Within transition-state theory on rev-vdW-DF2//r2SCAN+rVV10 (no better than guessing on published processes), the initial uptake of RuO4 with no inhibitor on bare Cu(110) versus amorphous SiO2 with 4.1 OH per nm² (precursor at 10 Pa) (remark: this method missed its lab check on sticking probabilities; first steps on ideal surfaces, not a film's selectivity; one patch of a glass that a learned potential made; the limits are for a further step that takes 1 s or no time; the slab has a lower form; this approach missed its lab check on selectivity; uptake on Cu(110) may be too high) is found to have a log10 uptake-rate ratio, Cu(110) over SiO2, at 150 °C (lower bound) of 12.2, a log10 uptake-rate ratio, Cu(110) over SiO2, at 250 °C (lower bound) of 10.7, a log10 uptake-rate ratio, Cu(110) over SiO2, at 350 °C (lower bound) of 9.6, an upper bound for the uptake rate on Cu(110) relative to that on SiO2, as log10, at 150 °C of 24.7, an upper bound for the uptake rate on Cu(110) relative to that on SiO2, as log10, at 250 °C of 23.1 and an upper bound for the uptake rate on Cu(110) relative to that on SiO2, as log10, at 350 °C of 21.9.